Formula, System, Method, Remark, "Segregation energy from its most stable form, which pushes one Co off its site into an interstice, in bulk CoSi2 (negative if bound) [eV]"
interstitial F at the Σ11 (113)[1-10] symmetric tilt grain boundary in fluorite CoSi2, "most stable interstitial site that displaces no host atom, one solute atom per 0.94 nm²", r²SCAN, not checked against measurements; it's nearly two separate defects in one place, -1.57